First-principles data

G0W0 from r2SCAN run on Sr3V2O8 [R-3m] finished: theoretical minimum direct gap minus fundamental gap from G0W0, excluding exciton binding = 0.18 eV
G0W0 from r2SCAN run on beryllium silicate (Be₂SiO₄) [No. 122] finished: theoretical minimum direct gap minus fundamental gap from G0W0, excluding exciton binding = 0.06 eV
G0W0 from r2SCAN run on InGaS3 [P61] finished: theoretical minimum direct gap minus fundamental gap from G0W0, excluding exciton binding = 0.02 eV
G0W0 from r2SCAN run on PdBaO₂ [No. 63] finished: theoretical minimum direct gap minus fundamental gap from G0W0, excluding exciton binding = 0.66 eV
G0W0 from r2SCAN run on scheelite-type yttrium orthovanadate [No. 88] finished: theoretical minimum direct gap minus fundamental gap from G0W0, excluding exciton binding = 0.00 eV
G0W0 from r2SCAN run on HgSrSb₂O₇ [No. 74] finished: theoretical minimum direct gap minus fundamental gap from G0W0, excluding exciton binding = 0.21 eV
G0W0 from r2SCAN run on niobium pentoxide (Nb₂O₅) [No. 5] finished: theoretical minimum direct gap minus fundamental gap from G0W0, excluding exciton binding = 0.56 eV
G0W0 from r2SCAN run on chalcopyrite lithium indium diselenide finished: theoretical minimum direct gap minus fundamental gap from G0W0, excluding exciton binding = 0.00 eV
G0W0 from r2SCAN run on NbScMg₂O₆ [No. 146] finished: theoretical minimum direct gap minus fundamental gap from G0W0, excluding exciton binding = 0.13 eV
G0W0 from r2SCAN run on BeHgS₂ [No. 122] finished: theoretical minimum direct gap minus fundamental gap from G0W0, excluding exciton binding = 0.00 eV
G0W0 from r2SCAN run on Ge3SiO8 [Cmmm] finished: theoretical minimum direct gap minus fundamental gap from G0W0, excluding exciton binding = 0.00 eV